Simulation summary

compound & space group & method & energy of the next band above the CBM at the same k-point, relative to the CBM [eV] & minimum energy spacing between the highest and second-highest valence bands near the band edge [eV] & minimum eigenvalue of the hole effective-mass tensor [m_e] & largest principal effective mass of holes [m_e] & splitting between the spin-up and spin-down valence band maxima [eV] & separation ΔE between the top valence band and the next lower band at the hole band edge [eV] \\
\hline
orthorhombic BiCdS$_{2}$Cl & Pnma & r²SCAN+rVV10 & 0.34 & 0.01 & 1.84 & 2.62 & 0.00 & 0.29 \\